1. SrZr₃N₄ in P6₃/mmc: r2SCAN meta-GGA average Bader volume of Sr 15.9 Å3, average Bader volume of Zr 11.4 Å3, average Bader volume of N 13.8 Å3
2. Ca₃PtGa₃ in C2/m: r2SCAN meta-GGA average Bader volume of Ca 15.3 Å3, average Bader volume of Pt 30.6 Å3, average Bader volume of Ga 29.8 Å3
3. Fe(NH₃)₂PO₄ in Pnma: r2SCAN+U average Bader volume of Fe 7.7 Å3, average Bader volume of P 2.8 Å3, average Bader volume of O 15.3 Å3, average Bader volume of N 15.1 Å3, average Bader volume of H 3.4 Å3
4. U₂N₂S in P-3m1: r2SCAN meta-GGA average Bader volume of U 17.9 Å3, average Bader volume of N 12.8 Å3, average Bader volume of S 23.5 Å3
5. Be₂CoBr₆ in C2/c: r2SCAN+U+rVV10 average Bader volume of Be 2.1 Å3, average Bader volume of Co 13.8 Å3, average Bader volume of Br 36.3 Å3
6. C₁₆H₆O₈Pb₂ in C2/m: r2SCAN+rVV10 average Bader volume of Pb 25.9 Å3, average Bader volume of H 6.1 Å3, average Bader volume of C 8.4 Å3, average Bader volume of O 15.3 Å3
7. Rb₃KNp₂Se₆ in C2/m: r2SCAN+rVV10 average Bader volume of Rb 29.4 Å3, average Bader volume of K 20.8 Å3, average Bader volume of Np 21.1 Å3, average Bader volume of Se 39.8 Å3
8. Pb₂(PO₄)I in P2₁/c: r2SCAN meta-GGA average Bader volume of Pb 24.1 Å3, average Bader volume of P 2.8 Å3, average Bader volume of O 15.1 Å3, average Bader volume of I 50.5 Å3
9. Rb₄PaNp₃Te₈ in R-3m: r2SCAN+rVV10 average Bader volume of Rb 29.7 Å3, average Bader volume of Pa 24.5 Å3, average Bader volume of Np 24.4 Å3, average Bader volume of Te 49.6 Å3
10. Ba₅Pd₂Au₅ in C2/m: r2SCAN meta-GGA average Bader volume of Ba 27.9 Å3, average Bader volume of Pd 25.9 Å3, average Bader volume of Au 34.3 Å3
11. CdPH in Ama2: r2SCAN meta-GGA average Bader volume of Cd 22.1 Å3, average Bader volume of P 23.9 Å3, average Bader volume of H 9.5 Å3
12. CrFe₃As₄ in Pm: r2SCAN meta-GGA average Bader volume of Cr 10.5 Å3, average Bader volume of Fe 11.0 Å3, average Bader volume of As 18.8 Å3
13. Fe2O(BO3) in Pc: r2SCAN+U average Bader volume of Fe 8.6 Å3, average Bader volume of B 1.6 Å3, average Bader volume of O 12.7 Å3
14. Hf2VFe5B2 in P4/mbm: r2SCAN meta-GGA average Bader volume of Hf 11.8 Å3, average Bader volume of V 10.0 Å3, average Bader volume of Fe 12.2 Å3, average Bader volume of B 8.5 Å3
15. PaTe₂Cl₂ in C2/m: r2SCAN+rVV10 average Bader volume of Pa 20.1 Å3, average Bader volume of Te 36.9 Å3, average Bader volume of Cl 29.2 Å3
16. La₂Ni₃Si₂ in P2₁/c: r2SCAN meta-GGA average Bader volume of La 22.4 Å3, average Bader volume of Ni 15.6 Å3, average Bader volume of Si 19.1 Å3
17. Zr6ZnSn2 in P-62m: r2SCAN meta-GGA average Bader volume of Zr 19.0 Å3, average Bader volume of Zn 23.2 Å3, average Bader volume of Sn 31.2 Å3
18. TaW₂Mo in Imm2: r2SCAN meta-GGA average Bader volume of Ta 14.4 Å3, average Bader volume of W 17.4 Å3, average Bader volume of Mo 15.8 Å3
19. Yb(CH₃ON)₂(HCO₂)₃ in C2: r2SCAN meta-GGA average Bader volume of N 16.8 Å3, average Bader volume of H 4.6 Å3, average Bader volume of Yb 12.0 Å3, average Bader volume of C 6.3 Å3, average Bader volume of O 15.4 Å3
20. Sr₄Bi₂O₉ in P2₁/c: r2SCAN meta-GGA average Bader volume of Sr 16.7 Å3, average Bader volume of Bi 12.9 Å3, average Bader volume of O 15.4 Å3
21. SnNb₃Se₆ in P6₃22: r2SCAN meta-GGA average Bader volume of Sn 25.3 Å3, average Bader volume of Nb 14.4 Å3, average Bader volume of Se 28.3 Å3
22. ZnCoSnF₆ in P312: r2SCAN+U average Bader volume of Zn 8.6 Å3, average Bader volume of Co 9.2 Å3, average Bader volume of Sn 20.0 Å3, average Bader volume of F 14.8 Å3
23. SrGa3Ge in I4mm: r2SCAN meta-GGA average Bader volume of Sr 19.6 Å3, average Bader volume of Ga 20.9 Å3, average Bader volume of Ge 25.1 Å3
24. Li₄FePtO₆ in C2: r2SCAN+U average Bader volume of Li 2.9 Å3, average Bader volume of Fe 7.1 Å3, average Bader volume of Pt 11.8 Å3, average Bader volume of O 12.8 Å3